At the ωB97X-D3(BJ) level, gaseous Fe(CO)4(PMe3)⁺ (doublet, cation of: tetracarbonyl(trimethylphosphine)iron) shows a widest C–Fe–P angle of 170 deg.